DFT results

ordered Si0.5Ge0.3Sn0.2 (R3m) by r²SCAN -> DOS within ~0.2 eV of E_F 0.048 states/eV per atom
AgCaGe (P-62m) by r²SCAN (remark: doubtful) -> DOS within ~0.2 eV of E_F 0.541 states/eV per atom
CuCdO2 (P4/mmm) by RPBE -> DOS within ~0.2 eV of E_F 0.611 states/eV per atom, average band velocity magnitude at E_F 3.318 10⁵ m/s
BiVS4 (P-6m2) by PBE+D3(BJ) -> DOS within ~0.2 eV of E_F 0.674 states/eV per atom, electron spin polarization in an energy window around E_F -21.04 %, maximum local spin moment 0.826 Bohr magnetons